{"formula": "reaction Rh(EtCp)(cod)* → Rh(cyclo[C(CHCH3)CHCHCHCH])(cod)* + H* on Rh(111)", "case": "cod: 1,5-cyclooctadiene", "xc": "harmonic transition-state theory on optB88-vdW//rev-vdW-DF2", "remark": "the same calculation in rev-vdW-DF2 missed its lab check on barriers", "200 °C forward rate constant, log10(k/s⁻¹)": 8.8, "300 °C forward rate constant, log10(k/s⁻¹)": 9.5, "400 °C forward rate constant, log10(k/s⁻¹)": 10.0, "log10 kb (s⁻¹ per site, unit coverages) at 300 °C": -5.9, "log10 γ at 300 °C, γ = reaction probability per gas-surface collision": 0.0}
{"formula": "RuCl(CO)2* → RuCl(CO)* + CO* on Ru(0001)", "xc": "harmonic transition-state theory on optB88-vdW//rev-vdW-DF2", "remark": "the same calculation in rev-vdW-DF2 missed its lab check on barriers", "200 °C forward rate constant, log10(k/s⁻¹)": 11.6, "300 °C forward rate constant, log10(k/s⁻¹)": 11.8, "400 °C forward rate constant, log10(k/s⁻¹)": 12.0, "log10 kb (s⁻¹ per site, unit coverages) at 300 °C": 7.3}
{"formula": "reaction MoO(acac)2* → Mo(acac)2* + O* on Mo(321)", "case": "acac: acetylacetonate", "xc": "harmonic transition-state theory on RPBE//rev-vdW-DF2", "200 °C forward rate constant, log10(k/s⁻¹)": 10.3, "300 °C forward rate constant, log10(k/s⁻¹)": 10.8, "400 °C forward rate constant, log10(k/s⁻¹)": 11.2, "log10 kb (s⁻¹ per site, unit coverages) at 300 °C": 9.7}
{"formula": "HF(a) → F(a) + H(a) dissociation step on the Ir(111) facet", "xc": "harmonic transition-state theory on r2SCAN+rVV10//rev-vdW-DF2", "remark": "the same calculation in rev-vdW-DF2 missed its lab check on barriers", "200 °C forward rate constant, log10(k/s⁻¹)": 7.7, "300 °C forward rate constant, log10(k/s⁻¹)": 8.2, "400 °C forward rate constant, log10(k/s⁻¹)": 8.6, "log10 kb (s⁻¹ per site, unit coverages) at 300 °C": 7.3, "log10 γ at 300 °C, γ = reaction probability per gas-surface collision": -3.4}
{"formula": "reaction Ti(N(CH3)2)2(HCl)(NH)Cl* → Ti(N(CH3)2)2(NH)Cl* + HCl* on N/Ti-terminated TiN(100)", "xc": "harmonic transition-state theory on r2SCAN+rVV10//rev-vdW-DF2", "remark": "the same calculation in rev-vdW-DF2 missed its lab check on barriers; freeing the products takes more than this barrier; only an estimate, as no saddle converged; a reactant or product has no intact minimum", "200 °C forward rate constant, log10(k/s⁻¹)": 10.1, "300 °C forward rate constant, log10(k/s⁻¹)": 10.6, "400 °C forward rate constant, log10(k/s⁻¹)": 10.9}